Calculated properties

ScZrC$_{2}$ (R$\bar{3}$m), (10$\bar{1}$4) slab | DFT-r2SCAN | work function: 4.30 eV
beta-sodium tetrahydridoborate (P4$_{2}$/nmc), (110) slab | r2SCAN+rVV10 | semilocal ionisation energy: 7.28 eV | semilocal electron affinity: 0.54 eV
WPt$_{3}$ (P$\bar{3}$m1) | DFT-PBEsol | net magnetic moment: 0.00 μB/atom
Al$_{23}$SnB$_{8}$N$_{32}$ (P1) | DFT-r2SCAN | volume: 9.8 Å³/atom
Na$_{3}$Sc$_{7}$Zr$_{3}$S$_{15}$ (Cm), (001) slab | DFT-r2SCAN | surface energy: 0.34 J/m2
Ca$_{3}$Cd$_{2}$O$_{5}$ (Immm) | r2SCAN+rVV10 | volume: 13.3 Å³/atom
Tb$_{2}$Br$_{3}$ (terbium sesquibromide) (C2/m) | r2SCAN+rVV10 (remark: 4f moments left out) | net magnetic moment: 0.00 μB/atom
Sr$_{3}$BN$_{3}$ (P4/mmm), (110) slab | the study of adsorption in HSE06 (starting from r2SCAN+rVV10's structures) | adsorption energy of O by HSE06: 0.32 eV | adsorption energy of S by HSE06: -1.82 eV | adsorption energy of O less that of S by HSE06: 2.14 eV
Ac$_{3}$BC$_{2}$N (P2/m) | DFT-r2SCAN | net magnetic moment: 0.00 μB/atom
La3AuN (lanthanum gold nitride) (Pnma) | DFT-r2SCAN | volume: 25.7 Å³/atom
La$_{5}$Ge$_{2}$Se$_{2}$ (P$\bar{3}$m1) | r2SCAN+D4 (remark: the magnetic order is undecided) | largest atomic moment: 0.17 μB | magnetisation: 0.07 T | size of the spin polarisation at Fermi level: 30 %
GeS$_{2}$ (germanium disulphide) (I$\bar{4}$2d), (110) slab | DFT-r2SCAN | surface energy: 0.49 J/m2
KBiO$_{3}$ (potassium bismuthate) (C2/m), treated as non-magnetic | r2SCAN+rVV10 | volume: 17.3 Å³/atom
Ga$_{7}$Al$_{8}$SbAs$_{16}$ (R3m) | r2SCANh | net magnetic moment: 0.00 μB/atom
La2ScAlO6 (P21/c), (100) surface | DFT-r2SCAN | surface energy: 1.41 J/m2
Mg3Zn11O14 (P3) | r2SCAN+rVV10 | density: 5.15 g/cm³ | energy above competing phases: 27 meV/atom | cohesive energy: 4.21 eV/atom
Bi$_{23}$CuAl$_{8}$O$_{48}$ (P1) | r2SCANh | computed band gap: 1.68 eV
Nb$_{2}$MoO$_{3}$ (P4/mmm) | DFT-PBEsol | bulk modulus: 278 GPa
RaBi$_{2}$Te$_{4}$ (Pnma) | r2SCAN+rVV10 | shear modulus: 17 GPa | Young's modulus: 45 GPa
EuTiO$_{3}$ (europium(II) titanate) (Pm$\bar{3}$m) | DFT-r2SCAN | density: 6.94 g/cm³ | energy above competing phases: 15 meV/atom | cohesive energy: 6.53 eV/atom; vs experiment: density 6.952 g/cm³ (perovskite type, X-ray cell volume)
CaZn2Sc11S10 (P4/nmm) | DFT-r2SCAN | density: 3.69 g/cm³ | energy above competing phases: 62 meV/atom | cohesive energy: 5.09 eV/atom | states at Fermi level: 0.37 per eV per atom
Ac2Au (Pnma), (210) surface | DFT-r2SCAN | work function: 2.88 eV
Re2GaAlSi2 (P4mm) | DFT-r2SCAN | net magnetic moment: 0.00 μB/atom
pyrochlore lanthanum zirconium oxide, interstitial helium | DFT-r2SCAN | binding energy of one added He atom: -0.90 eV | volume that one added He atom takes up: 2.6 Å³ | change of the cell's net moment with one He atom added: 0.00 μB
Ga2Ge2S5 (Pna21) | DFT-HSE06 | computed least direct gap: 2.89 eV | computed band gap with spin-orbit coupling: 2.74 eV
Pd$_{4}$Ga$_{3}$Sn (P2$_{1}$) | DFT-PBEsol | bulk modulus: 142 GPa
AuReO4 (Cmcm) | DFT-r2SCAN | density: 7.34 g/cm³ | energy above competing phases: 51 meV/atom | cohesive energy: 4.92 eV/atom
Rb4La4Ta7TcO28 (Cm) | r2SCANh | computed band gap with spin-orbit coupling: 1.66 eV | density: 6.74 g/cm³ | energy above competing phases: 21 meV/atom
Mg$_{2}$Ni$_{3}$Ga (R$\bar{3}$m), (0001) slab, treated as non-magnetic | DFT-r2SCAN | surface energy: 1.72 J/m2
TiTaAuB (Cmcm), (010) slab | DFT-r2SCAN | adsorption energy of whole H2O in r2SCAN: -0.28 eV
Ge$_{17}$P$_{6}$Te$_{3}$ (R$\bar{3}$c) | r2SCAN+rVV10 | formation energy: 0.05 eV/atom
Ge$_{6}$AsN$_{7}$ (P31c) | DFT-HSE06 | volume: 13.1 Å³/atom